[r²SCAN] antiperovskite CdNi3N: electron-phonon coupling strength = 0.76, percentage of the electron-phonon coupling constant λ from the three lowest branches = 51 %, superconducting transition temperature = 5.4 K, anisotropic superconducting transition temperature = 6.9 K, T_c^McMillan = 5.9 K, critical temperature T_c estimated with the Allen–Dynes equation = 6.2 K
[PBEsol + spin-orbit coupling] tetragonal Mg-Pt-Au compound Mg3Pt2Au [P4/mmm, No. 123]: bulk resistivity at room temperature = 5.7 micro-ohm cm
[r²SCAN] monoclinic strontium indium oxide (Sr2In2O5) [C2/m, No. 12], at a temperature of 300 K: wavenumber below which vibrational modes carry 50% of the heat current = 58 cm-1, wavenumber below which vibrational modes carry 90% of the heat current = 169 cm-1
[r2SCAN+rVV10] CdAlSbS [R3m]: Cd RMS displacement per axis at 0 K = 0.047 Å, Al RMS displacement per axis at 0 K = 0.053 Å, Sb RMS displacement per axis at 0 K = 0.040 Å, S RMS displacement per axis at 0 K = 0.053 Å